Calculated properties

Q: What does r²SCAN+U give for the (110) surface of La3CoO6 in Cmc21 (ending in O over La, O and Co, from the bulk band edges)?
A: The ionization potential is 4.52 eV.

Q: What does r2SCAN give for a (201̄) slab of monoclinic Ag₂B₂SeS₃ in C2 (top layer a half-occupied layer of Se, then B, from the bulk band edges)?
A: The ionization potential is 5.77 eV.